DFT results

r2SCAN gives Ta at the Σ3 (112)[1-10] symmetric tilt grain boundary of bcc Mo (preferred segregation site, areal solute density 1/0.73 nm⁻²) a nearest Mo neighbour distance from the Ta solute of 2.76 angstrom, a Bader charge of solute Ta of 0.61 e and a Ta solute Voronoi volume of 16.5 Å^3.